Simulation summary

## bare, unpassivated (110) RuAl, surface Ru atom (bonded to 6 Al and 4 Ru, and to 2 C of the adsorbate; 0.2 Å above the adsorbate-free surface's top heavy atom) beside intact adsorbed NiCp2, adsorbate coverage of 1.00 per nm²
r²SCAN ΔSCF on r²SCAN+rVV10 geometries results
remark: its lab check passed, but had no case like this; partly dissociated, with a bond stretched by over 18%
XPS chemical shift of Ru 3d5/2 from the substrate component: 0.28 eV
initial-state term of ΔE_B(Ru 3d5/2) relative to the substrate line: 0.37 eV
final-state (screening) contribution to the Ru 3d5/2 binding energy shift from the substrate line: -0.09 eV